Calculated properties

## alpha-gallium(III) nitride, native nitrogen interstitial (Nᵢ), charge +2, spin 1/2, about C1 symmetry, nucleus: Ga with 4 N at 1.92 to 1.95 Å, 5.38 Å from the atom with the most spin
r2SCAN on HSE06 geometries results
remark: the isotropic part lacks core polarization; in a test radical the isotropic part was over 25% off the all-electron value
isotropic ⁶⁹Ga hyperfine coupling a: 10.9 MHz
axial ⁶⁹Ga hyperfine coupling b (A∥ = a + 2b): 1.44 MHz

## Cu_2/m-HfO₂(1̄11) (clean surface), most favorable adsorption geometry found, cluster unreacted with the surface
rev-vdW-DF2 results
remark: the same calculation in r2SCAN+rVV10 missed its lab check
binding energy per atom against isolated adatoms (positive if bound): 0.89 eV
energy to detach one atom as an isolated adatom: 1.79 eV
energy per atom relative to the bulk metal: 1.44 eV
binding energy per atom against free atoms (positive if bound): 2.16 eV